Calculated properties

compound	symmetry	case	functional	remark	result
near-interfacial V_Si center in a Si2N2O-on-Si(001) stack	-	Si side of interface 1, depth 3.5 Å, site with 4 Si neighbors, EF = E_VBM of Si, Si reference	r²SCAN	one site in one model; a broken-symmetry spin state; not checked against measurements	defect formation energy E_f for q = +1 4.15 eV; defect formation energy E_f for q = 0 4.03 eV
InAs	F-43m	under uniaxial tension along [221], all other stress components relaxed	r²SCAN	-	stiffness of the softest long-wavelength acoustic mode at a tensile strain of 17.5% 4.2 GPa
W replacing Si at the coherent interface between C54-TiSi2(001) and O-terminated α-quartz SiO2(0001)	-	one solute per 0.59 nm² of interface, 1:1 surface-cell match, rotation angle 0.1°, SiO2 under -2.9% and -3.4% in-plane strain, a shortest, c longest	RPBE	the same calculation in r2SCAN missed its lab check; an idealized interface, with no sites tried inside the SiO2; may depend strongly on the coverage; the conductor would break within itself first; the fracture surfaces are metastable; the bare oxygen-rich face may have a lower form	solute-induced change in the work of separation per solute atom in the Rice-Wang model, solute on the TiSi2 side after fracture (negative = embrittling) -0.38 eV
reaction of B(CH3)3 with CH3SH to form B(CH3)2(SCH3) and CH4 in the gas phase	-	-	transition-state theory with Eckart tunneling on ωB97M-V//ωB97X-D3(BJ)	this method missed its lab check on rates	log10 of the bimolecular rate constant in cm³/(molecule·s) at 100 °C (high-pressure limit) -27.9; log10 of the bimolecular rate constant in cm³/(molecule·s) at 200 °C (high-pressure limit) -25.1; log10 of the bimolecular rate constant in cm³/(molecule·s) at 300 °C (high-pressure limit) -23.3; log10 of the bimolecular rate constant in cm³/(molecule·s) at 400 °C (high-pressure limit) -21.9
Zn segregated at the Σ3 (112)[1-10] symmetric tilt grain boundary in fcc Ir	-	one segregated atom for every 0.72 nm² of boundary	RPBE	only its sign in r2SCAN was checked against measurements	Rice-Wang change in work of separation per solute atom, solute at its most stable site on either fracture surface (negative if embrittling) -1.08 eV
Pd in place of one Si atom 3.0 Å below the Si-terminated NiSi2(111) surface	-	-	rev-vdW-DF2	-	z(Pd) − z(top atoms of clean surface) -2.94 Å; off-site displacement of Pd 0.09 Å; nearest Pd–Ni separation 2.55 Å; nearest Pd–Si separation 2.58 Å; Bader charge on Pd -0.47 e; largest host-lattice atomic displacement u_max 0.37 Å
β-Ga2O3	C2/m	Ce on Ga's site, octahedral Ga site, charge +1, no free-carrier scattering, 1e20 defects/cm³, averaged over directions	r²SCAN + T-matrix and Boltzmann transport	this method missed its lab check on dopants that give free carriers	LTC at 300 K with the defect modelled solely by its mass difference ΔM 17.2 W/m-K
quartz (SiO2)	P3221	sulfur-fluorine pair (SO–FO), charge 0, spin 1/2, about C1 symmetry, nucleus: Si with 2 O at 1.62 to 1.64 Å and 1 S at 2.11 Å, with the most spin	r²SCAN on HSE06 geometries	this charge is never the stable one; the isotropic part lacks core polarization	²⁹Si a_iso -1088 MHz; A_dip(²⁹Si) (A∥ = A_iso + 2A_dip) -59.0 MHz
oxygen vacancy in amorphous Ga–Sn–Zn–O (Ga:Sn:Zn = 1:2:4)	-	avg. over sites	r²SCAN + transition-state theory	a learned potential made the glass; not checked against measurements	log10 rate constant (s⁻¹) at 100 °C for the lowest-barrier vacancy migration step, q = +2 4.7; log10 rate constant (s⁻¹) at 250 °C for the lowest-barrier vacancy migration step, q = +2 7.1; log10 rate constant (s⁻¹) at 400 °C for the lowest-barrier vacancy migration step, q = +2 8.5
the aqueous cleavage of the B-O bond of BF2-OSi(OH)3 (a cluster model of borosilicate glass) by H2PO4⁻	-	3 further explicit waters, etchant at 1 mol/L, associative path	LC-ωPBE-D3(BJ)/SMD//B3LYP-D4	this method missed its lab check; no saddle was found, so a constrained structure stands in for it	Gibbs free energy of the first transition state (B-O bond formation) relative to the separated reactants at 25 °C 9.9 kJ/mol; relative Gibbs energy of TS2 at 25 °C (B-O cleavage and 2 H transfers, separated reactants set to zero) 13.3 kJ/mol
bare (10-10) surface of AlN	-	ordered monolayer of the amine C12H27N (R-NH2 → RNH2*, R = dodecyl)	r²SCAN+rVV10 on rev-vdW-DF2 geometries	not checked against measurements; a small difference, which magnifies errors; at one density or more, protons moved, so the layer isn't quite the equation's product	grafting energy per additional molecule between grafting densities of 2.59 and 3.24 nm⁻² (negative = favourable) -3.4 eV; grafting energy per additional molecule between grafting densities of 3.24 and 4.32 nm⁻² (negative = favourable) -3.2 eV
bare Mo(110)	-	ordered monolayer of the carboxylic acid C12H22O2 (R-COOH → RCOO* + ½ H2, R = undec-10-enyl), 3.58 molecules per nm², 1 per cell	rev-vdW-DF2	this kind of calculation missed its lab check; such tilts were far too large; a carboxylate has bent over, and binds through its carbon too	chain tilt angle from the surface normal 52 °
TiI4* → TiI3* + I* on C54-TiSi2(111), Si-terminated, 5.9 I nm⁻² precoverage	-	lateral cell area: 1.36 nm²	harmonic transition-state theory on RPBE//rev-vdW-DF2	the layer has a lower arrangement that the search missed; the surface itself rearranges; only an estimate, as no saddle converged; may be too fast, as any rise to the separated fragments isn't counted; the reactant is unbound in this method, so this means little	log10(kf/s⁻¹) at 200 °C -33.8; log10(kf/s⁻¹) at 300 °C -25.9; log10(kf/s⁻¹) at 400 °C -20.3
4H-SiC	P63mc	C on Si's site next to Cl on C's site, on the hexagonal site of C and the quasi-cubic site of Si, net spin 1 μB at charge 0 and 0 μB at charge -1	r²SCAN	the same atoms are lower as another defect; depends on the cell's size; such barriers missed their lab check, and real ones can be far lower	classical electron-capture energy barrier from the crossing of the configuration-coordinate curves, initial charge 0 0.07 eV; activation barrier for capture of an electron at charge 0, Marcus model 0.07 eV; Marcus barrier for valence-band hole capture by the -1 charge state 2.25 eV
β-Si3N4(0001) surface terminated with 6.0 NH2 and 6.0 NH per nm²	-	band of the N-H stretch of hydrogen-bonded NH2 bonded to Si (the lower in wavenumber of 2 such; one mode per cell) at the reacting site after the step N-Hf(NH2)(NMe2)2* + NH3 → N-Hf(NH2)2(NMe2)* + HNMe2 (earlier: Hf(NMe2)4 binds at N-H and loses NMe2 as HNMe2, then NH3 replaces the grafted group's NMe2 with NH2, releasing HNMe2), A_cell = 1.5 nm²	GGA-PBEsol	not checked against measurements; another conformer than in r2SCAN+rVV10; the product may have lower forms; rough, from few k-points	sum of the two in-plane components of the infrared intensity per cell 340 km/mol
wurtzite BeO	-	iridium at the beryllium position (IrBe)	HSE	-	dNN(Ir–O) at q = +3 1.81 Å; Δr(Ir) from the lattice site, q = +3 0.28 Å; dNN(Ir–O) at q = +2 1.89 Å; Δr(Ir) from the lattice site, q = +2 0.30 Å; dNN(Ir–O) at q = +1 1.97 Å; Δr(Ir) from the lattice site, q = +1 0.26 Å
gaseous La(NEtMe)2(OH)	-	name: bis(ethylmethylamido)(hydroxo)lanthanum	G0W0@ωB97X-D3(BJ)//ωB97X-D3(BJ)	not checked against measurements	binding energy of occupied level 1, counted from the highest, with levels of like energy grouped 7.3 eV; binding energy of occupied level 2, counted from the highest, with levels of like energy grouped 7.6 eV; binding energy of occupied level 3, counted from the highest, with levels of like energy grouped 9.4 eV; binding energy of occupied level 4, counted from the highest, with levels of like energy grouped 9.8 eV; binding energy of occupied level 5, counted from the highest, with levels of like energy grouped 10.4 eV; binding energy of occupied level 6, counted from the highest, with levels of like energy grouped 12.0 eV
Ti2CN	I41/amd	O trapped at a vacancy of Ti, O next to 5 Ti, host C displaced off the lattice sites	r²SCAN	rough, from a coarse k-mesh	relaxation volume ΔV_rel 0.0 Å3
O vacancy near the amorphous SiO2/β-Ga2O3(-201) interface	-	2.9 Å into the β-Ga2O3 from interface 1, at a site bonded to 4 Ga, Fermi level at the VBM of β-Ga2O3, against O2 molecules	HSE	one site in one model; not checked against measurements	defect formation energy E_f for q = +1 2.11 eV; defect formation energy E_f for q = 0 4.63 eV; defect formation energy E_f for q = -1 8.87 eV
breaking of the Si-O bond in a cluster model of SiO2, Si(OSiH3)(OH)2-OSiH3, on reaction with F⁻ in the aqueous phase	-	1 M etchant, no further explicit water, associative path	LC-ωPBE-D3(BJ)/SMD//B3LYP-D4	this method missed its lab check; the change with temperature is unreliable; with so few waters the barrier may be far off	decadic logarithm of the Eyring–Polanyi rate per bond in s⁻¹ at 80 °C with etchant at 1 mol dm⁻³ 6.0
amorphous Ga-Zn-O with Ga:Zn = 5:1	-	Zn atom (bonded to 5 O; to 4 O without the defect; 2.47 Å from the defect) at interstitial H (charge -1; as a hydroxyl; nearest metals Zn at 2.5 Å, Ga at 2.5 Å, Zn at 2.6 Å, Ga at 2.8 Å and Ga at 3.0 Å)	r²SCAN	not checked against measurements; a learned potential made the glass; metals trap two of the electrons; without the cell's charged background, about 0.2 eV higher per unit of positive charge; with the core hole its sign may differ	ΔEB(Zn 1s, initial state) with respect to the pristine-film Zn average 0.18 eV; initial-state Zn 1s core-level shift (CLS) from the same atom's binding energy in the pristine structure 0.08 eV
molybdenum on the aluminum site near the a-Al2O3/1L-MoS2 interface	-	2.3 Å into the amorphous Al2O3 from interface 1, at a site bonded to 4 O, Fermi level at the VBM of monolayer MoS2, against bcc Mo and fcc Al	HISS	one site in one model; a hybrid's energy for a metal is a doubtful reference; not checked against measurements	defect formation energy E_f for q = +1 2.69 eV; defect formation energy E_f for q = 0 5.15 eV
GaP	F-43m	P primary knock-on atom (PKA), 144-atom simulation box at 0 K, one trajectory at recoil energy 15.7 eV, 4 bonded Ga neighbours, knock-on direction tilted approx. 3° from [110] and 33° from the direction towards one of them, P atom 3.9 Å forward along the recoil axis and 0.2 Å off it	r²SCAN molecular dynamics	-	PKA displacement at t = 3.43 fs 0.34 Å; PKA displacement at t = 5.79 fs 0.56 Å; PKA displacement at t = 8.31 fs 0.78 Å; PKA displacement at t = 12.7 fs 1.10 Å; PKA displacement at t = 17.69 fs 1.38 Å; PKA displacement at t = 25.9 fs 1.83 Å
R3m-phase InGaZnO4 doped on the Zn site at Y/(Y + Zn) = 11.1 at.% (1.4×10²¹ Y atoms/cm³)	-	Ga and Zn on separate crystal planes, periodically arranged neutral dopants, cell fixed to the undoped r2SCAN one, spin-orbit interaction omitted	LAK on r²SCAN geometries	not checked against measurements	zone-folding-corrected Fermi velocity ratio vF(doped)/vF(undoped band) 0.99; Fermi-surface spectral weight of the unfolded band 97 %; Y contribution to the band at the Fermi level 1.1 %; pre-doping band weight on the replaced atom at EF 0.9 %